Calculated properties

## Ag2SbAsO6 [Imma]
r2SCAN results
bulk elastic modulus: 165 GPa

## Ni₂MgO₄ [P4₁22]
r²SCAN+U results
bulk elastic modulus: 181 GPa

## WSc₂Si₂ [P4/mbm]
r2SCAN results
bulk elastic modulus: 141 GPa

## Mg3MnBe2Al3 [P-62m]
PBEsol results
bulk elastic modulus: 70 GPa

## HgOS [P2₁]
r²SCAN+rVV10 results
bulk elastic modulus: 32 GPa

## TaKAs₂ [R3̄m]
r2SCAN results
bulk elastic modulus: 56 GPa

## B2 LuIr [Pm-3m]
r2SCAN results
bulk elastic modulus: 160 GPa

## Ga₅CoHf [P4/mmm]
r2SCAN results
bulk elastic modulus: 122 GPa